DFT results

ScCoSn in I4/mmm was studied in DFT (r2SCAN) (remark: the magnetic order is undecided), where its largest site-resolved magnetic moment equals 1.10 Bohr magnetons, its μ_0M_s equals 0.00 T, its magnitude of the spin polarization at the Fermi level equals 0.0 % and its lowest energy among non-FM spin configurations, referenced to FM equals -1.5 meV per magnetic atom. Within DFT (r2SCAN), IrZnBa$_2$O$_6$ in Fm$\bar{3}$m, no. 225 is found to have a largest site-resolved magnetic moment of 1.12 Bohr magnetons, a μ_0M_s of 0.00 T and a lowest energy among non-FM spin configurations, referenced to FM of -51 meV per magnetic atom. Within DFT (r2SCAN), IrGdP in I4$_1$md, no. 109 is found to have a largest site-resolved magnetic moment of 7.04 Bohr magnetons, a μ_0M_s of 1.45 T, a magnitude of the spin polarization at the Fermi level of 8 % and a lowest energy among non-FM spin configurations, referenced to FM of 0.0 meV per magnetic atom. Within DFT (PBE), AuFeSeI in I2$_1$2$_1$2$_1$, no. 24 is found to have a largest site-resolved magnetic moment of 3.03 Bohr magnetons, a μ_0M_s of 0.00 T, a magnitude of the spin polarization at the Fermi level of 0.0 % and a lowest energy among non-FM spin configurations, referenced to FM of -95 meV per magnetic atom. MnAgCl$_3$ in Pm$\bar{3}$m, no. 221 was studied in r2SCAN+U, where its largest site-resolved magnetic moment equals 4.39 Bohr magnetons, its μ_0M_s equals 0.00 T and its lowest energy among non-FM spin configurations, referenced to FM equals -60 meV per magnetic atom. Within DFT (PBE), PrCu2O4 in C2/c (remark: 4f moments left out) is found to have a largest site-resolved magnetic moment of 0.38 Bohr magnetons, a μ_0M_s of 0.00 T, a magnitude of the spin polarization at the Fermi level of 0.0 % and a lowest energy among non-FM spin configurations, referenced to FM of -1 meV per magnetic atom. Within DFT (r2SCAN), Li2Ti6H7 in Fm-3m is found to have a largest site-resolved magnetic moment of 0.23 Bohr magnetons, a μ_0M_s of 0.23 T, a magnitude of the spin polarization at the Fermi level of 59 % and a lowest energy among non-FM spin configurations, referenced to FM of 4.9 meV per magnetic atom. Fe$_2$MgSc$_3$Si$_4$ in Cm, no. 8 was studied in DFT (r2SCAN), where its largest site-resolved magnetic moment equals 1.77 Bohr magnetons, its μ_0M_s equals 0.01 T, its magnitude of the spin polarization at the Fermi level equals 6 % and its lowest energy among non-FM spin configurations, referenced to FM equals -48 meV per magnetic atom. Within DFT (r2SCAN), Al$_4$InFeHf in P4/mmm, no. 123 is found to have a largest site-resolved magnetic moment of 1.23 Bohr magnetons, a μ_0M_s of 0.00 T, a magnitude of the spin polarization at the Fermi level of 0.0 % and a lowest energy among non-FM spin configurations, referenced to FM of -27 meV per magnetic atom. RuCl2F2 in R-3 was studied in DFT (PBE), where its largest site-resolved magnetic moment equals 1.03 Bohr magnetons, its μ_0M_s equals 0.00 T and its lowest energy among non-FM spin configurations, referenced to FM equals -7 meV per magnetic atom. Co$_4$Mn$_2$GeSi in R$\bar{3}$m, no. 166 was studied in DFT (r2SCAN), where its largest site-resolved magnetic moment equals 3.11 Bohr magnetons, its μ_0M_s equals 1.30 T, its magnitude of the spin polarization at the Fermi level equals 97 % and its lowest energy among non-FM spin configurations, referenced to FM equals 79 meV per magnetic atom. Within r2SCAN+U, MnCuF$_4$ in Pc, no. 7 is found to have a largest site-resolved magnetic moment of 4.21 Bohr magnetons, a μ_0M_s of 0.64 T and a lowest energy among non-FM spin configurations, referenced to FM of -40 meV per magnetic atom. Ni$_2$Mn$_4$Ba$_3$P$_6$ in Fmmm, no. 69 was studied in DFT (r2SCAN), where its largest site-resolved magnetic moment equals 3.38 Bohr magnetons, its μ_0M_s equals 0.00 T, its magnitude of the spin polarization at the Fermi level equals 0.0 % and its lowest energy among non-FM spin configurations, referenced to FM equals -222 meV per magnetic atom. Within r2SCAN+U, FeP$_2$O$_6$ in C2/c, no. 15 is found to have a largest site-resolved magnetic moment of 3.48 Bohr magnetons, a μ_0M_s of 0.00 T and a lowest energy among non-FM spin configurations, referenced to FM of -1 meV per magnetic atom. BaCoN in P63/mmc was studied in DFT (r2SCAN), where its largest site-resolved magnetic moment equals 1.35 Bohr magnetons, its μ_0M_s equals 0.00 T and its lowest energy among non-FM spin configurations, referenced to FM equals -336.3 meV per magnetic atom. Within DFT (r2SCAN), Au$_2$PdMn$_6$ in Fmmm, no. 69 is found to have a largest site-resolved magnetic moment of 3.97 Bohr magnetons, a μ_0M_s of 0.00 T, a magnitude of the spin polarization at the Fermi level of 0.0 % and a lowest energy among non-FM spin configurations, referenced to FM of -348 meV per magnetic atom. VScCl$_2$F$_4$ in P1, no. 1 was studied in r2SCANh, where its largest site-resolved magnetic moment equals 1.53 Bohr magnetons, its μ_0M_s equals 0.18 T and its lowest energy among non-FM spin configurations, referenced to FM equals 0.0 meV per magnetic atom. Within DFT (r2SCAN), Fe$_2$Tl$_7$O$_2$Cl$_8$ in Immm, no. 71 is found to have a largest site-resolved magnetic moment of 3.51 Bohr magnetons, a μ_0M_s of 0.00 T, a magnitude of the spin polarization at the Fermi level of 0.0 % and a lowest energy among non-FM spin configurations, referenced to FM of -100 meV per magnetic atom. Within DFT (r2SCAN), CoCa$_6$P$_4$ in P6$_3$mc, no. 186 is found to have a largest site-resolved magnetic moment of 1.61 Bohr magnetons, a μ_0M_s of 0.05 T, a magnitude of the spin polarization at the Fermi level of 21 % and a lowest energy among non-FM spin configurations, referenced to FM of 7 meV per magnetic atom. hexagonal InFeO$_3$ was studied in r2SCAN+U, where its largest site-resolved magnetic moment equals 3.84 Bohr magnetons, its μ_0M_s equals 0.00 T and its lowest energy among non-FM spin configurations, referenced to FM equals -189 meV per magnetic atom. Within r2SCAN+rVV10, dicopper trioxide in R$\bar{3}$c, no. 167 is found to have a largest site-resolved magnetic moment of 0.83 Bohr magnetons, a μ_0M_s of 0.00 T and a lowest energy among non-FM spin configurations, referenced to FM of -137 meV per magnetic atom. Within DFT (PBE), MnBaSiO$_4$ in P6$_3$, no. 173 is found to have a largest site-resolved magnetic moment of 3.81 Bohr magnetons, a μ_0M_s of 0.00 T and a lowest energy among non-FM spin configurations, referenced to FM of -9 meV per magnetic atom. Pt$_2$MnLu$_2$ in Immm, no. 71 was studied in DFT (PBEsol), where its largest site-resolved magnetic moment equals 3.36 Bohr magnetons, its μ_0M_s equals 0.00 T, its magnitude of the spin polarization at the Fermi level equals 0.0 % and its lowest energy among non-FM spin configurations, referenced to FM equals -72 meV per magnetic atom. VPb$_2$Cl$_6$ in Fm$\bar{3}$m, no. 225 was studied in DFT (PBE), where its largest site-resolved magnetic moment equals 2.06 Bohr magnetons, its μ_0M_s equals 0.00 T, its magnitude of the spin polarization at the Fermi level equals 0.0 % and its lowest energy among non-FM spin configurations, referenced to FM equals -10 meV per magnetic atom. Rb2AgPdCl6 in Fm-3m was studied in r2SCAN+rVV10 (remark: the magnetic order is undecided), where its largest site-resolved magnetic moment equals 0.35 Bohr magnetons, its μ_0M_s equals 0.03 T, its magnitude of the spin polarization at the Fermi level equals 6 % and its lowest energy among non-FM spin configurations, referenced to FM equals -10.1 meV per magnetic atom. τ-manganese aluminum was studied in DFT (r2SCAN), where its largest site-resolved magnetic moment equals 3.17 Bohr magnetons, its μ_0M_s equals 0.00 T, its magnitude of the spin polarization at the Fermi level equals 0.0 % and its lowest energy among non-FM spin configurations, referenced to FM equals -48 meV per magnetic atom. Experimentally, MnAl (L1_0, P4/mmm) has a saturation magnetisation of 0.704 T (298 K). Experimentally, MnAl (τ, P4/mmm) has an ordered moment of 1.94 μB (for Mn). ReVCl$_6$ in P$\bar{3}$1c, no. 163 was studied in r2SCAN+U+rVV10, where its largest site-resolved magnetic moment equals 2.36 Bohr magnetons, its μ_0M_s equals 0.00 T and its lowest energy among non-FM spin configurations, referenced to FM equals -68 meV per magnetic atom. EuKCs$_2$Cl$_6$ in Fm$\bar{3}$m, no. 225 was studied in r2SCAN+rVV10 (remark: the magnetic order is undecided), where its largest site-resolved magnetic moment equals 6.10 Bohr magnetons, its μ_0M_s equals 0.20 T and its lowest energy among non-FM spin configurations, referenced to FM equals 0.0 meV per magnetic atom. LiFe2F6 in P42/mnm was studied in r2SCAN+rVV10, where its largest site-resolved magnetic moment equals 3.74 Bohr magnetons, its μ_0M_s equals 0.00 T and its lowest energy among non-FM spin configurations, referenced to FM equals -51 meV per magnetic atom. FeCu$_3$Ba$_4$O$_8$ in P4$_2$/mmc, no. 131 was studied in r2SCAN+U, where its largest site-resolved magnetic moment equals 3.87 Bohr magnetons, its μ_0M_s equals 0.00 T and its lowest energy among non-FM spin configurations, referenced to FM equals -156 meV per magnetic atom. Within r2SCAN+U, TlBa2MnO5 in Ima2 is found to have a largest site-resolved magnetic moment of 3.29 Bohr magnetons, a μ_0M_s of 0.00 T and a lowest energy among non-FM spin configurations, referenced to FM of -40.2 meV per magnetic atom. Zn$_7$Mn in Fm$\bar{3}$m, no. 225 was studied in DFT (r2SCAN), where its largest site-resolved magnetic moment equals 3.40 Bohr magnetons, its μ_0M_s equals 0.00 T, its magnitude of the spin polarization at the Fermi level equals 0.0 % and its lowest energy among non-FM spin configurations, referenced to FM equals -84 meV per magnetic atom.